1. B₄VZr (space group No. 71): r²SCAN (remark: doubtful: it includes the strain energy of another functional's geometry) enthalpy of mixing ΔH_mix from the P6/mmm end members ZrB₂ and VB₂ 108.7 meV per atom
2. As₂Ga₂In₄PSb₃ (space group No. 5): PBEsol density 5.531 g/cm^3, mean nearest-neighbor separation 2.542 Å, unit cell dimension a 18.27 Å, lattice parameter b 6.150 Å, unit-cell parameter c 6.120 Å, β (conventional cell) 90.52 degrees
3. ordered Sb₂Te₂.₅Se₀.₅ (space group No. 8): SevenNet-0 (machine-learned potential) enthalpy of formation -0.17 eV per atom
4. Al₂ClP (space group No. 31), two-dimensional structure, layer count 1: HSE06@PBE calculated smallest direct gap 2.524 eV
5. Ca₃I₃P (space group No. 221), neutral iodine vacancy defect, 28-atom cell, chemical potentials of the pure elements: PBE energy of formation 3.32 eV
6. PtNiSi2 (space group Pmn21), (100) surface, 3.5 Å film: PET-OMat-S (machine-learned potential) γ_surf 1.44 J/m^2
7. AlCNb₂ MAX phase (space group No. 194), neutral niobium antisite on the aluminum site, 32-atom cell, chemical potentials of the pure elements: r²SCAN (remark: doubtful) energy of formation 1.24 eV
8. HfSnO4 (space group P21/c), (010) surface, 7.2 Å film: PBE CBM depth below vacuum 5.34 eV
9. CaMgGe4O10 (space group P1): r²SCAN mean Mg–neighbor distance (8 nearest neighbors) 2.425 Å
10. ScInSi2O7 (space group C2): WC calculated VBM–CBM gap 3.58 eV
11. In₂LiNaTe₄ (space group No. 97): r²SCAN (remark: doubtful: it includes the strain energy of another functional's geometry) enthalpy of formation -0.68 eV per atom
12. KNaO₃Te (space group No. 143): PBEsol ε∞ (isotropic average) 3.118, polarization-averaged long-wavelength refractive index 1.766, birefringence (ne − no) -0.084
13. AgAl₂Co (space group No. 123): PBEsol unit cell dimension a 2.850 Å, unit-cell parameter c 6.705 Å
14. Se₄SnTi (space group No. 164), substitutional antimony on the selenium site (next to 3 Ti), 1/16 substitution: PBE+D3(BJ) density of states N(E) averaged over approximately EF ± 0.4 eV 0.338 states/eV per atom
15. (1 1 0)-oriented 3C-CSi surface (space group No. 216), 20.0 Å film with H-terminated surfaces: PET-OMat-S (machine-learned potential) surface energy referenced to the bulk and molecular H₂ -0.184 J/m^2
16. Pb3ZrTi2O9 (space group Cm), neutral Pb-on-Ti antisite (5-fold site), 30-atom cell, from the pure elements: PET-OMAD-S (machine-learned potential) energy of formation 7.80 eV